DFT results

Crystal, Symmetry, Case, Theory, Remark, WF [eV]
(010)-oriented cobalt arsenide sulfide surface, Pmn2_1, slab thickness = 4.5 Å, HISS, doubtful: this k-mesh is coarse for a metal, 4.8
(100)-oriented AsCaFRu surface, P4/nmm, slab thickness = 12.1 Å, r2SCAN, -, 3.8